DFT results

an As vacancy near the interface of Al2O3 on As-terminated GaAs(001), 9.4 Å into the GaAs from interface 1, the upper As-terminated (001) face of GaAs against Al2O3, at a site bonded to 4 Ga by TASK (remark: one site in one model; the same calculation in HSE06 missed its lab check) → transition level above valence band of GaAs (+1/-1) 0.48 eV
an As vacancy near the interface of HfO2 on GaAs(110), 0.9 Å into the GaAs from interface 1, the upper (110) face of GaAs against HfO2, at a site bonded to 3 Ga + 1 Hf by TASK (remark: one site in one model; includes a wider rearrangement of the stack; the defect moves or rebonds away from this site; not converged with the cell's size; the same calculation in HSE06 missed its lab check) → transition level above valence band of GaAs (-1/-3) 0.94 eV